Calculated properties

Task: estimate the SevenNet-0 (machine-learned potential) result for Lu2TaBiO8 (space group C2).
Answer: formation energy from the elements -2.7 eV/atom

Q: What does DFT-HSE06 give for CsNbCl6 (space group R-3)?
A: The formation energy from the elements is -1.6 eV/atom.

Task: estimate the MACE-MPA-0 (machine-learned potential) result for NbO2 (space group Pa-3).
Answer: formation energy from the elements -2.4 eV/atom
Experimentally, NbO2 (I41/a) has a formation enthalpy of -795 kJ/mol (298 K).

Task: estimate the DFT-r2SCAN result for Al2 As3 Ga2 P1 (space group #42).
Answer: formation energy from the elements -0.6 eV/atom

Q: What does PET-OMat-S (machine-learned potential) give for Ta3NbW2 (space group P4/mmm)?
A: The formation energy from the elements is -0.1 eV/atom.

Q: What does DFT-HSE06 give for NbMo3 intermetallic (space group #225)?
A: The formation energy from the elements is -0.1 eV/atom.

Q: What does DFT-r2SCAN give for AlSn3Cu2 intermetallic (space group #42)?
A: The formation energy from the elements is 0.1 eV/atom.

Task: estimate the SCAN+rVV10 result for ScTa2Ga4 (space group I4/mmm).
Answer: formation energy from the elements -0.5 eV/atom

Task: estimate the DFT-PBEsol result for Mg1 S1 Sb1 (space group #31).
Answer: formation energy from the elements -0.6 eV/atom

Q: What does PET-MAD-S 1.6 (machine-learned potential) give for Ag2ScPd2 intermetallic (space group #12)?
A: The formation energy from the elements is -0.5 eV/atom.

Task: estimate the MACE-MPA-0 (machine-learned potential) result for barium samarium zirconium oxide (Ba2SmZrO6) (space group #12).
Answer: formation energy from the elements -3.1 eV/atom

Task: estimate the mBEEF result for O1 S2 Y2 (space group #72).
Answer: formation energy from the elements -2.9 eV/atom

Task: estimate the rev-vdW-DF2 result for cesium tin antimonide (Cs2SnSb2) (space group #72).
Answer: formation energy from the elements -0.4 eV/atom

Q: What does optB86b-vdW give for Al3 As2 N1 (space group #36) (remark: doubtful: it includes the strain energy of another functional's geometry)?
A: The formation energy from the elements is -0.7 eV/atom.

Task: estimate the PET-OMat-S (machine-learned potential) result for Hg2 S2 Se2 Ti1 (space group #42).
Answer: formation energy from the elements -0.5 eV/atom

Q: What does DFT-r2SCAN give for Y2Rh3Zn intermetallic (space group #166)?
A: The formation energy from the elements is -0.8 eV/atom.

Q: What does DFT-r2SCAN give for rubidium indium hydride (Rb3InH6) (space group #225)?
A: The formation energy from the elements is -0.1 eV/atom.

Q: What does r2SCAN+D3(BJ) give for Al2 S1 Se1 Te1 (space group #9) (remark: doubtful: it includes the strain energy of another functional's geometry)?
A: The formation energy from the elements is -1.0 eV/atom.

Q: What does DFT-PBEsol give for Ba3 Ca1 Cl4 Si2 Sr2 (space group #5) (remark: doubtful: it relaxed to a cell whose proportions differ from the given one's by over 8%)?
A: The formation energy from the elements is -1.5 eV/atom.

Q: What does DFT-r2SCAN give for Ti6Nb2Pd3Pt intermetallic (space group #107)?
A: The formation energy from the elements is -0.5 eV/atom.

Q: What does PET-OMat-S (machine-learned potential) give for ordered Ta0.5Nb0.5As (space group #7)?
A: The formation energy from the elements is -0.6 eV/atom.

Task: estimate the DFT-r2SCAN result for indium sulfide (In2S3) (space group #12).
Answer: formation energy from the elements -0.8 eV/atom
Experimentally, In2S3 (I41/amd) has a formation enthalpy of -355.8 kJ/mol, or -0.7375 eV/atom (298 K).

Task: estimate the GAM result for Ca2RhCuGa (space group Imm2).
Answer: formation energy from the elements -0.2 eV/atom

Q: What does DFT-r2SCAN give for SrYAu2Cu2 intermetallic (space group #164)?
A: The formation energy from the elements is -0.6 eV/atom.

Task: estimate the r2SCAN+rVV10 result for Co1 Ge2 Ir1 Si2 (space group #166).
Answer: formation energy from the elements -0.3 eV/atom

Task: estimate the DFT-PBEsol result for AuInSn intermetallic (space group #186).
Answer: formation energy from the elements -0.2 eV/atom

Task: estimate the DFT-r2SCAN result for CaMgSn intermetallic (space group #216).
Answer: formation energy from the elements -0.6 eV/atom

Task: estimate the DFT-PBEsol result for sodium lithium titanium sulfide (NaLi3TiS4) (space group #215).
Answer: formation energy from the elements -1.3 eV/atom

Task: estimate the MACE-MPA-0 (machine-learned potential) result for CaLaZn3In intermetallic (space group #156).
Answer: formation energy from the elements -0.4 eV/atom

Q: What does PET-MAD-S 1.6 (machine-learned potential) give for Au5In intermetallic (space group #155)?
A: The formation energy from the elements is -0.1 eV/atom.

Task: estimate the HSE06+D3(BJ) result for C1 Cl6 Ga4 O1 (space group #160).
Answer: formation energy from the elements -0.9 eV/atom

Q: What does rev-vdW-DF2 give for ScTi2PtN (space group I4/mcm) (remark: doubtful: it includes the strain energy of another functional's geometry)?
A: The formation energy from the elements is -1.4 eV/atom.